Crystal	System	Method	Remark	Molecular adsorption energy (negative if bound) [eV]
amorphous HfO2 surface with an OH density of 6.7 nm⁻²	tris(methylcyclopentadienyl)yttrium adsorbed on a full inhibitor layer of butanethiol (bound by BuSH + OH* → C4H9S* + H2O; 3.3 per nm²), less one molecule per cell,, lateral cell area: 1.19 nm²	optB88-vdW//r2SCAN+rVV10	not checked against measurements; one patch of a glass that a learned potential made	-1.65
TiN(111) surface with a full O monolayer at bulk-continuation N sites, one in three O present as O-H	tetrakis(tert-butoxo)hafnium adsorbed, lateral cell area: 1.62 nm²	rev-vdW-DF2//r2SCAN+rVV10	not checked against measurements; a lower, reacted state exists	-1.28